Simulation summary

compound	space group	system	functional	result
tetragonal Co4 Cr1 Ga3	#123	-	r²SCAN	cell parameter a 2.842 angstrom; unit-cell edge length c 11.47 angstrom
tetragonal Cu2 Ge4 Ta1 Ti1	#99	neutral Ta<sub>Cu</sub> center, 32-atom cell	HSE06	near-Fermi-level density of states (DOS, window half-width ≈ 0.4 eV) 0.230 states/eV per atom
trigonal Ag3 C6 K2 N6 Na1	#162	neutral V<sub>Ag</sub> center, 36-atom cell	r²SCAN	calculated largest spacing between adjacent energy levels near the Fermi level 2.469 eV; calculated gap between the highest occupied and lowest unoccupied levels 0.264 eV
hexagonal Sr1 Zn2(10-11) surface	#191	14.2 Å film	r²SCAN+SOC	near-Fermi-level density of states (DOS, window half-width ≈ 0.2 eV) 0.799 states/eV per atom
monoclinic ordered Sr<sub>0.5</sub>Ca<sub>1.5</sub>AuO<sub>2</sub>Cl	#6	-	r²SCAN	E<sub>form</sub> -2.35 eV per atom
tetragonal Ge3 Nb4 W1(101) surface	#140	11.4 Å film	HSE06	calculated energy gap 0.00 eV
trigonal Au1 Co1 Sn2	#164	-	PBEsol	E<sub>form</sub> -0.18 eV per atom
orthorhombic Cr1 Mg3 N4	#31	Si<sub>N</sub> center (site 1 of 3), 6.25% Si	r²SCAN	mean dopant–nearest-neighbour distance 1.884 angstrom; ΔV/V (per-atom volumes) 2.823 %